Calculated properties

compound & space group & system & functional & calculated band gap [eV] \\
\hline
Y4AgIn & P4/mmm & (110) surface, 5.0 Å film & r2SCAN & 0.0 \\